Relaxed structures from a DFT study of Be on Al's site next to Si on Al's site in AlAs (F-43m)

They can include metastable forms, forms that only their symmetry keeps from distorting, and reference structures, such as a clean host or a free molecule. Many lattices were held, and may come from another functional. Learned potentials proposed many of the starting structures, and made any amorphous part.

A supercell with the defect (30 Al, 32 As, 1 Be and 1 Si atoms), relaxed in r2SCAN:
64
Lattice="0 0 11.3573 0 11.3574 0 -11.3574 0 0" pbc="T T T"
Al -2.87 2.838 0.004
Al -5.676 5.642 0.003
Al -0.003 5.705 0.002
As -9.959 1.435 1.429
As -4.26 1.408 1.428
As -7.095 4.246 1.432
As -9.925 7.095 1.423
As -7.087 9.928 1.421
As -1.426 9.955 1.427
As -1.454 4.291 1.467
As -4.219 7.051 1.467
Al -8.518 0.004 2.847
Al -0.004 8.516 2.813
Al -2.815 0.035 2.88
Al -0.031 2.812 2.91
Al -5.637 2.857 2.852
Si -2.857 5.643 2.875
Al -8.513 5.667 2.851
Al -5.677 8.515 2.876
As -1.454 7.051 4.227
As -7.079 1.429 4.26
As -1.501 1.494 4.339
As -4.131 4.207 4.311
As -9.933 4.251 4.267
As -7.095 7.086 4.272
As -9.96 9.935 4.261
As -4.26 9.952 4.262
Al -5.643 0.039 5.707
Al -0.035 0.032 5.655
Al -8.511 2.829 5.689
Be -2.79 2.83 5.688
Al -0.031 5.607 5.706
Al -5.637 5.666 5.661
Al -8.522 8.522 5.682
Al -2.87 8.514 5.68
As -4.181 1.517 7.001
As -1.501 4.179 7.024
As -9.952 1.419 7.099
As -7.079 4.258 7.089
As -9.959 7.089 7.083
As -4.259 7.09 7.11
As -7.092 9.95 7.094
As -1.425 9.935 7.081
Al -8.521 0.005 8.513
Al -2.86 0.044 8.474
Al -5.643 2.812 8.48
Al -0.035 2.863 8.486
Al -2.815 5.638 8.484
Al -8.518 5.671 8.514
Al -5.677 8.523 8.518
Al -0.004 8.523 8.508
As -7.091 1.424 9.925
As -1.426 1.437 9.94
As -9.959 4.257 9.94
As -4.26 4.257 9.923
As -7.086 7.096 9.947
As -1.425 7.091 9.92
As -9.94 9.939 9.936
As -4.248 9.941 9.933
Al -5.677 -0.001 11.351
Al -0.005 0.009 11.352
Al -8.522 2.835 11.354
Al -8.514 8.52 11.355
Al -2.812 8.519 11.356

A supercell with the defect (30 Al, 32 As, 1 Be and 1 Si atoms), relaxed in HSE06:
64
Lattice="0 0 11.3573 0 11.3574 0 -11.3574 0 0" pbc="T T T"
Al -2.87 2.838 0.005
Al -5.675 5.642 0.004
Al -0.005 5.704 0.003
Al -2.812 8.518 0
As -9.96 1.435 1.43
As -4.259 1.408 1.429
As -7.095 4.246 1.432
As -9.925 7.095 1.423
As -7.086 9.927 1.421
As -1.426 9.956 1.428
As -1.456 4.293 1.47
As -4.216 7.049 1.47
Al -8.517 0.004 2.847
Al -0.004 8.515 2.814
Al -2.814 0.036 2.882
Al -0.033 2.812 2.912
Al -5.636 2.859 2.853
Si -2.856 5.643 2.875
Al -8.514 5.667 2.85
Al -5.675 8.514 2.876
As -1.456 7.048 4.225
As -7.078 1.429 4.26
As -1.506 1.499 4.344
As -4.127 4.207 4.311
As -9.933 4.25 4.267
As -7.095 7.086 4.272
As -9.96 9.936 4.261
As -4.26 9.952 4.261
Al -5.642 0.04 5.707
Al -0.037 0.033 5.655
Al -8.51 2.828 5.689
Be -2.792 2.832 5.686
Al -0.033 5.606 5.706
Al -5.636 5.665 5.659
Al -8.522 8.522 5.683
Al -2.87 8.513 5.68
As -4.176 1.522 6.996
As -1.506 4.174 7.019
As -9.952 1.42 7.098
As -7.078 4.258 7.088
As -9.96 7.088 7.083
As -4.26 7.089 7.11
As -1.426 9.935 7.081
As -7.091 9.951 7.093
Al -8.521 0.005 8.513
Al -2.861 0.045 8.473
Al -5.642 2.811 8.478
Al -0.037 2.863 8.485
Al -2.814 5.637 8.482
Al -8.517 5.671 8.514
Al -5.677 8.523 8.518
Al -0.004 8.523 8.509
As -7.091 1.425 9.925
As -1.425 1.437 9.94
As -9.96 4.257 9.94
As -4.259 4.257 9.923
As -7.086 7.096 9.948
As -1.426 7.09 9.92
As -9.94 9.939 9.936
As -4.248 9.941 9.933
Al -5.677 -0.001 11.352
Al -0.004 0.009 11.353
Al -8.522 2.835 11.354
Al -8.514 8.52 11.355

A supercell with the defect (30 Al, 32 As, 1 Be and 1 Si atoms), relaxed in PBEsol:
64
Lattice="0 0 11.3573 0 11.3574 0 -11.3574 0 0" pbc="T T T"
Al -2.87 2.84 0.007
Al -5.675 5.642 0.006
Al -0.006 5.706 0.004
As -9.96 1.434 1.431
As -4.261 1.406 1.429
As -7.093 4.243 1.435
As -9.924 7.093 1.425
As -7.086 9.927 1.421
As -1.427 9.958 1.427
As -1.45 4.289 1.47
As -4.215 7.048 1.47
Al -8.517 0.002 2.847
Al -0.006 8.514 2.812
Al -2.813 0.038 2.882
Al -0.032 2.81 2.915
Al -5.632 2.859 2.858
Si -2.855 5.638 2.88
Al -8.512 5.666 2.852
Al -5.675 8.512 2.876
As -1.451 7.048 4.229
As -7.076 1.427 4.261
As -1.516 1.507 4.35
As -9.929 4.248 4.27
As -4.117 4.193 4.325
As -7.093 7.083 4.275
As -9.962 9.936 4.261
As -4.259 9.953 4.26
Al -5.639 0.04 5.708
Al -0.04 0.035 5.651
Al -8.508 2.826 5.692
Be -2.791 2.832 5.686
Al -0.032 5.603 5.708
Al -5.632 5.66 5.659
Al -8.523 8.521 5.682
Al -2.87 8.511 5.678
As -4.172 1.535 6.983
As -1.516 4.168 7.011
As -9.955 1.42 7.098
As -7.076 4.257 7.091
As -9.961 7.087 7.084
As -4.261 7.089 7.112
As -1.428 9.937 7.079
As -7.092 9.953 7.091
Al -8.523 0.006 8.512
Al -2.863 0.051 8.467
Al -5.639 2.81 8.478
Al -0.039 2.867 8.483
Al -2.813 5.636 8.48
Al -8.517 5.671 8.516
Al -5.679 8.526 8.517
Al -0.006 8.525 8.507
As -7.092 1.426 9.922
As -1.427 1.439 9.938
As -9.962 4.257 9.94
As -4.259 4.258 9.922
As -7.086 7.097 9.948
As -1.427 7.091 9.917
As -9.941 9.939 9.936
As -4.248 9.946 9.928
Al -5.679 0 11.349
Al -0.006 0.011 11.35
Al -8.523 2.836 11.354
Al -8.515 8.52 11.355
Al -2.814 8.519 11.356

A supercell with the defect (30 Al, 32 As, 1 Be and 1 Si atoms), relaxed in RPBE:
64
Lattice="0 0 11.3573 0 11.3574 0 -11.3574 0 0" pbc="T T T"
Al -2.869 2.839 0.007
Al -5.675 5.642 0.005
Al -0.006 5.705 0.003
As -9.96 1.434 1.431
As -4.261 1.406 1.429
As -7.093 4.243 1.435
As -9.924 7.093 1.424
As -7.086 9.926 1.421
As -1.427 9.958 1.427
As -1.448 4.286 1.468
As -4.218 7.051 1.467
Al -8.517 0.002 2.847
Al -0.005 8.515 2.813
Al -2.812 0.038 2.882
Al -0.032 2.808 2.915
Al -5.633 2.858 2.858
Si -2.855 5.64 2.878
Al -8.512 5.667 2.852
Al -5.675 8.513 2.876
As -1.448 7.05 4.231
As -7.076 1.426 4.261
As -9.929 4.249 4.269
As -4.12 4.192 4.326
As -7.093 7.083 4.275
As -9.962 9.936 4.261
As -4.258 9.953 4.26
As -1.517 1.507 4.351
Al -5.639 0.04 5.708
Al -0.04 0.035 5.651
Al -8.508 2.826 5.692
Be -2.794 2.834 5.684
Al -0.032 5.603 5.709
Al -5.633 5.66 5.659
Al -8.523 8.521 5.682
Al -2.869 8.511 5.679
As -4.171 1.534 6.984
As -1.516 4.167 7.011
As -9.955 1.419 7.099
As -7.077 4.257 7.092
As -9.96 7.087 7.084
As -4.26 7.089 7.112
As -1.427 9.937 7.08
As -7.092 9.953 7.092
Al -8.523 0.006 8.512
Al -2.864 0.051 8.467
Al -5.639 2.81 8.478
Al -0.04 2.867 8.482
Al -2.812 5.636 8.48
Al -8.517 5.671 8.516
Al -5.679 8.526 8.517
Al -0.005 8.525 8.507
As -7.092 1.427 9.923
As -1.427 1.438 9.938
As -9.962 4.257 9.939
As -4.258 4.258 9.923
As -7.085 7.096 9.948
As -1.427 7.091 9.917
As -9.94 9.939 9.936
As -4.249 9.947 9.928
Al -5.679 0 11.35
Al -0.005 0.01 11.35
Al -8.523 2.836 11.354
Al -8.515 8.519 11.355
Al -2.815 8.521 11.355
